Computed values

r2SCAN predicts that the (10-10) surface of Sc4RuZnGa2 (#166) (5.3 Å slab) has a mean distance to the nearest neighbour of 2.701 Å, a distance between the film's outermost nuclei of 4.744 Å and a shortest distance between two atoms of 2.412 Å.
r2SCAN gives the (11-20) surface of BaGaAl (#187) (4.4 Å slab) a mean distance to the nearest neighbour of 2.756 Å, a distance between the film's outermost nuclei of 2.476 Å and a shortest distance between two atoms of 2.387 Å.
r2SCAN gives the (11-20) surface of Sr2PtNiO6 (R-3) (5.6 Å film) a mean distance to the nearest neighbour of 1.981 Å, a distance between the film's outermost nuclei of 5.104 Å and a shortest distance between two atoms of 1.738 Å.
r2SCAN gives the (100) surface of KLiZnTe2 (#119) (17.3 Å slab) a mean distance to the nearest neighbour of 2.838 Å, a distance between the film's outermost nuclei of 16.97 Å and a shortest distance between two atoms of 2.545 Å.
r²SCAN+D3(BJ) gives a sheet of HfSeTe (P21/m) (1 layer) a mean distance to the nearest neighbour of 2.731 Å, a height between the outermost atoms of 3.575 Å, a lattice constant a of 3.876 Å and a lattice constant b of 6.685 Å.
r2SCAN predicts that the (111) surface of MgGa3 (#221) (4.8 Å slab) has a mean distance to the nearest neighbour of 2.893 Å, a distance between the film's outermost nuclei of 2.529 Å and a shortest distance between two atoms of 2.882 Å.
HSE06+D3 gives a sheet of TaVMo2O11 (#160) (1L nanosheet) a mean distance to the nearest neighbour of 1.760 Å, a height between the outermost atoms of 8.960 Å and a lattice constant a of 5.518 Å.
HSE06+D3 gives a sheet of SbSe2 (#12) (1L nanosheet) a mean distance to the nearest neighbour of 2.489 Å, a height between the outermost atoms of 3.167 Å, a lattice constant a of 4.060 Å and a lattice constant b of 15.65 Å.
r2SCAN predicts that the (10-10) surface of Y3IrPd2Al3 (P-62m) (12.1 Å film) has a mean distance to the nearest neighbour of 2.700 Å, a distance between the film's outermost nuclei of 10.83 Å and a shortest distance between two atoms of 2.592 Å.
r2SCAN gives the (110) surface of Pt5Zn (#123) (9.7 Å slab) a mean distance to the nearest neighbour of 2.680 Å, a distance between the film's outermost nuclei of 8.095 Å and a shortest distance between two atoms of 2.594 Å.
PBEsol gives the (001) surface of SrTeO4 (#15) (8.2 Å slab) a mean distance to the nearest neighbour of 1.978 Å, a distance between the film's outermost nuclei of 6.728 Å and a shortest distance between two atoms of 1.849 Å.
HSE06 predicts that the (10-10) surface of NaLi2LaP2 (#164) (11.1 Å slab) has a mean distance to the nearest neighbour of 2.574 Å and a distance between the film's outermost nuclei of 9.982 Å.
r²SCAN+D3(BJ) gives a sheet of Ta2Cr2O11 (#166) (1L nanosheet) a mean distance to the nearest neighbour of 1.715 Å, a height between the outermost atoms of 8.788 Å and a lattice constant a of 5.519 Å.
r2SCAN gives the (110) surface of Ca5Au4Ge (#123) (7.5 Å slab) a mean distance to the nearest neighbour of 3.039 Å, a distance between the film's outermost nuclei of 5.137 Å and a shortest distance between two atoms of 2.946 Å.
r2SCAN gives the (110) surface of Sr3Pt4Ge2 (#12) (7.9 Å slab) a mean distance to the nearest neighbour of 2.618 Å, a distance between the film's outermost nuclei of 6.715 Å and a shortest distance between two atoms of 2.391 Å.
PBEsol gives a (001) film of Pd8Al (about 8 Å thick, with In for the outermost Al) a mean distance to the nearest neighbour of 2.686 Å, a height between the outermost atoms of 6.176 Å and a distance from a replaced site to the nearest atom of the rest of the film of 2.754 Å.
PBEsol predicts that a (110) film of Mn2CoZn (thickness of about 8 Å, with substitution of the outermost Zn by Mg) has a mean distance to the nearest neighbour of 2.434 Å, a height between the outermost atoms of 8.337 Å and a distance from a replaced site to the nearest atom of the rest of the film of 2.657 Å.
r2SCAN predicts that the (010) surface of Pd2NiTe6 (C2/m) (8.0 Å film) has a mean distance to the nearest neighbour of 2.561 Å, a distance between the film's outermost nuclei of 6.493 Å and a shortest distance between two atoms of 2.431 Å.
PBEsol predicts that a (110) film of HfTiMoNi (about 9 Å thick, with Fe for the outermost Ni) has a mean distance to the nearest neighbour of 2.578 Å, a height between the outermost atoms of 6.746 Å and a distance from a replaced site to the nearest atom of the rest of the film of 2.454 Å.
PBEsol predicts that a (110) film of LaPt (about 13 Å thick, with Gd for the outermost La) has a mean distance to the nearest neighbour of 2.838 Å, a height between the outermost atoms of 10.45 Å and a distance from a replaced site to the nearest atom of the rest of the film of 2.762 Å.
r2SCAN gives the (110) surface of BaSr4Ca (#123) (10.0 Å slab) (remark: doubtful: the cells may differ in a second way, such as a distortion that only some of them made, so their differences needn't come from the stated change) a mean distance to the nearest neighbour of 4.001 Å, a distance between the film's outermost nuclei of 7.066 Å and a shortest distance between two atoms of 3.880 Å.
PBEsol predicts that the (001) surface of SnS (#129) (11.8 Å slab) has a mean distance to the nearest neighbour of 2.577 Å, a distance between the film's outermost nuclei of 8.829 Å and a shortest distance between two atoms of 2.575 Å.
PBEsol gives the (001) surface of VCoAs (#62) (13.7 Å slab) (remark: doubtful) a mean distance to the nearest neighbour of 2.341 Å, a distance between the film's outermost nuclei of 12.52 Å and a shortest distance between two atoms of 2.246 Å.
r2SCAN gives the (10-11) surface of W6Ni7 (R-3m) (8.0 Å film) a mean distance to the nearest neighbour of 2.439 Å, a distance between the film's outermost nuclei of 7.435 Å and a shortest distance between two atoms of 2.309 Å.
r2SCAN gives the (110) surface of Ti3AuAl2 (#123) (8.0 Å slab) a mean distance to the nearest neighbour of 2.787 Å, a distance between the film's outermost nuclei of 6.056 Å and a shortest distance between two atoms of 2.783 Å.
r2SCAN predicts that the (11-20) surface of Mg4IrPdIn2 (#187) (11.5 Å slab) has a mean distance to the nearest neighbour of 2.683 Å, a distance between the film's outermost nuclei of 9.769 Å and a shortest distance between two atoms of 2.577 Å.
PBEsol gives a (10-10) film of Ca6PdBi2 (roughly 7 angstroms thick, using the ordered phase's crystallographic axes, outermost calcium atoms replaced by yttrium) a mean distance to the nearest neighbour of 3.083 Å, a height between the outermost atoms of 4.981 Å and a distance from a replaced site to the nearest atom of the rest of the film of 3.085 Å.
HSE06 gives the (11-20) surface of CsAcS2 (#166) (4.4 Å slab) a mean distance to the nearest neighbour of 2.957 Å, a distance between the film's outermost nuclei of 2.584 Å and a shortest distance between two atoms of 2.790 Å.
PBEsol predicts that the (001) surface of RhCo (#12) (8.6 Å slab) has a mean distance to the nearest neighbour of 2.492 Å, a distance between the film's outermost nuclei of 7.338 Å and a shortest distance between two atoms of 2.456 Å.
r2SCAN gives the (110) surface of Rh5Pt3 (#123) (9.6 Å slab) a mean distance to the nearest neighbour of 2.645 Å, a distance between the film's outermost nuclei of 7.631 Å and a shortest distance between two atoms of 2.591 Å.
PBEsol gives the (001) surface of Au8ZnAl2 (#2) (13.2 Å slab) a mean distance to the nearest neighbour of 2.588 Å, a distance between the film's outermost nuclei of 11.18 Å and a shortest distance between two atoms of 2.514 Å.
r2SCAN predicts that the (001) surface of Pd7Cu4In (#2) (13.2 Å slab) has a mean distance to the nearest neighbour of 2.633 Å, a distance between the film's outermost nuclei of 11.22 Å and a shortest distance between two atoms of 2.601 Å.